According to r2SCAN+rVV10, TlCr2SbO6 [R-3] has a modulus of rigidity (G) of 34 GPa and a Young's modulus of 88 GPa.
According to hybrid DFT (HSE06), rhombohedral BiAs3Te6 [R-3m] has a calculated minimum vertical gap between the valence and conduction bands of 0.58 eV.
According to r2SCAN+U, orthorhombic KVF4 [Pnma] has a ρ of 3.06 g/cc and a formation energy ΔEcp relative to the most competing phases of -16 meV/atom.
According to DFT (r2SCAN), tetragonal CoMnN2 [I-42d] has a B0 of 171 GPa.
At the G0W0@r2SCAN level, cotunnite (PbCl2) [Pnma] shows a calculated Eg,dir − Eg (G0W0, no excitonic effects) of 0.11 eV.
According to r2SCAN+U, tetragonal SrTa2O6 [P4/mmm] has a ρ of 7.35 g/cc and a formation energy ΔEcp relative to the most competing phases of 26 meV/atom.
According to DFT (r2SCAN), Mg(IO3)2 [P21] has a calculated minimum vertical gap between the valence and conduction bands of 4.12 eV.
At the r2SCAN+rVV10 level, monoclinic Rb2Sn2O5 [C2/m] shows a total magnetic moment per atom of 0.00 μB/atom.
According to PBE linear response, Heusler Rh2MnPb (transition: Curie) has a linear-response Curie–Weiss temperature ΘCW of 458 K, a magnon band width W_mag (linear-response method) of 57 meV and a linear-response spin-wave stiffness constant of 289 meV Å². In the lab, Rh2MnPb (Fm-3m) shows a Curie-Weiss temperature of 348 K (L2_1).
At the the Bethe-Salpeter equation (on r2SCAN's bands) level, Be2ScF7 [Pa-3] shows a Bethe-Salpeter binding energy Eb of the first singlet exciton of 3.825 eV, an energy of the first non-dark singlet exciton relative to the lowest singlet of 287 meV and an energy of the lowest singlet exciton relative to the lowest triplet of 159.2 meV.
According to DFT (PBE), orthorhombic Na3ICl2 [Cmcm] has a total magnetic moment per atom of 0.00 μB/atom.
According to DFT (PBE), BaPd(IO3)4 [P1] has an enthalpy of formation of -0.67 eV/atom.
According to DFT (r2SCAN), monoclinic Cs4Cd2Br3Cl5 [Pm] has a calculated minimum vertical gap between the valence and conduction bands of 4.40 eV.
At the r2SCAN+rVV10 level, rhombohedral Po3O4Te2 [R-3m] shows an atomic volume of 20.3 Å³ per atom.
According to DFT (r2SCAN), rhombohedral MnPdC [R3m] has an enthalpy of formation of 0.26 eV/atom.
At the hybrid DFT (HSE06) level, Na2BeO2 [Ibam] shows a calculated minimum vertical gap between the valence and conduction bands of 5.66 eV, a ρ of 2.84 g/cc and a formation energy ΔEcp relative to the most competing phases of 8 meV/atom.
According to hybrid DFT (HSE06), LuYAg2Se4 [R-3m] has a calculated minimum vertical gap between the valence and conduction bands of 2.77 eV.
According to DFT (r2SCAN), monoclinic La3Cu3O7 [Cm] has an atomic volume of 16.8 Å³ per atom.
According to DFT (r2SCAN), trigonal ZrSnCl6 [P31c] has a total magnetic moment per atom of 0.00 μB/atom.
At the DFT (r2SCAN) level, cubic Ti4H5 [P-43m] shows an enthalpy of formation of -0.43 eV/atom.
At the r2SCAN+U+rVV10 level, rhombohedral CoWCl5 [R3m] shows an enthalpy of formation of -0.97 eV/atom.
At the DFT (PBE) level, tetragonal BaRh4B4 [P42/n] shows a ρ of 8.19 g/cc, a cohesive energy of the solid of 5.94 eV/atom and a N(EF) of 0.55 per eV per atom.
According to r2SCAN+rVV10, cubic LiPbCl3 [Ia-3] has a ρ of 4.24 g/cc, a formation energy ΔEcp relative to the most competing phases of 47 meV/atom and a cohesive energy of the solid of 3.41 eV/atom.
According to DFT (r2SCAN), Ca15Sc2P3 [R-3m] has an atomic volume of 36.6 Å³ per atom.